Au₈Ga in Immm / r2SCAN / rigidity modulus 10 GPa / Young's modulus 31 GPa
ErMo6S8 in R-3 / r2SCAN / rigidity modulus 47 GPa / Young's modulus 122 GPa